r2SCAN on HSE06 geometries predicts that the C_B-C_B complex in hexagonal BN (at the measured lattice, charge +1, spin 1/2, about C2v symmetry, nucleus: B with 3 N at 1.42 to 1.52 Å, 2.49 Å from the atom with the most spin) has an e²qQ/h for ¹¹B of 3.49 MHz and a local spin population from Voronoi analysis of 0.004 electrons.